Formula; Space group; Method; Average volume per atom [Å3/atom]
rhombohedral La2Ni3Zn14; No. 166; r2SCAN meta-GGA; 15.5